First-principles data

formula  space group  method  average DOS within approximately ±0.2 eV of the Fermi level [states/eV per atom]
IrB2  Pmmn  optPBE-vdW  0.286